Q: What does r2SCAN+rVV10 give for regular Si–O bond near the interface between amorphous SiO2 and amorphous HfO2 on top of it (1.3 Å into the amorphous SiO2 from interface 1, total charge 0, reaction: among the atoms of Si-O + HCl, a step that breaks Cl-H and forms O-H and Si-Cl) (remark: one path at one site in one model; not checked against measurements)?
A: The EIS relative to neutral site + HCl(g) is 0.09 eV and the energy of the final state with respect to the neutral site plus free HCl is 2.64 eV.